DFT results

DSH gives HfMgSiO5 [Cc, No. 9] (at 8 GPa) a calculated band gap of 8.11 eV.
DFT (PBEsol) predicts that Au2LaBaAs2 [P-3m1, No. 164] has an energy of formation of -0.97 eV/atom.